First-principles data

| Formula | Symmetry | System | Method | Remark | Result |
|---|---|---|---|---|---|
| Hg<sub>2</sub>S<sub>4</sub>Se<sub>3</sub>Zn<sub>5</sub> | Cm | neutral Hg-on-S antisite (site 1 of 4), 42-atom cell | PBE0 | doubtful | calculated largest energy gap near the Fermi level 0.727 eV; calculated E<sub>LUMO</sub> − E<sub>HOMO</sub> 0.727 eV |
| O<sub>4</sub>SiTi | P2<sub>1</sub>/c | - | HSE06 | - | ΔH<sub>f</sub> -2.9 eV/atom |
| AuCuRhZn | F-43m | - | LDA | - | density of states within about 0.2 eV of the Fermi energy 0.217 states/eV per atom; mean Fermi velocity ⟨v<sub>F</sub>⟩ 8.081 10⁵ m/s |
| Fe<sub>2</sub>Ir | Cmcm | - | r²SCAN | not the ground state | density of states within about 0.2 eV of the Fermi energy 1.436 states/eV per atom; spin polarization P close to the Fermi level -15.91 %; max. atomic spin moment m<sub>s</sub> 2.735 Bohr magnetons |